| Compound | Symmetry | Theory | Calculated least direct gap [eV] |
|---|---|---|---|
| CrCoCsF₆ | #12 | HSE06 | 3.68 |